Calculated properties

Q: What does DFT (r2SCAN) give for InGa2P2Sb (space group Imm2) (+1.5% biaxial strain in the (010) plane)?
A: The lattice parameter along the a axis is 4.140 Å, the unit-cell parameter b is 12.31 Å, the lattice constant c is 5.905 Å, the density is 4.832 g/cm3, the mean nearest-neighbour (NN) spacing is 2.455 Å and the minimum distance from Sb to its nearest neighbors is 2.646 Å.